[r2SCAN ΔSCF on HSE06 geometries] SiO2/Si(001) interface, Si atom (bonded to 1 O at 1.65 Å and 3 Si at 2.35 to 2.47 Å; 1.2 Å into the Si from the interface) in a stack (remark: atoms' shifts narrowly missed their lab check; one small model of the interface; the frozen core made Si's shifts 12% too large in test molecules): Si 2p binding energy shift relative to the average inside the Si layer = 1.10 eV
[PBEsol ΔSCF on r2SCAN geometries] silicon-I, defect pair of substitutional In and substitutional N, charge 0, atom: Si with 1 N at 1.91 Å and 3 Si at 2.38 to 2.43 Å, 1.9 Å from the defect (remark: such values missed their lab check; one k-point can split like atoms by about 0.3 eV; the frozen core may make Si's shifts 10 to 20% too large): Si 2p BE shift vs. pristine crystal = 1.02 eV
[r2SCAN ΔSCF on HSE06 geometries] SiO2 on the polar faces of 4H-SiC, Si atom (bonded to 4 C at 1.88 to 1.97 Å; bonded to the added C; 0.7 Å into the 4H-SiC from the interface at the Si face (0001) of 4H-SiC) at interstitial C (charge 0; 1.0 Å into the amorphous SiO2 from the interface at the Si face (0001) of 4H-SiC) in a stack (remark: atoms' shifts narrowly missed their lab check; one small model of the interface; a bond of the stack has broken; the frozen core made Si's shifts 12% too large in test molecules): ΔEB(Si 2p) relative to the mean EB inside the 4H-SiC without the defect = 0.17 eV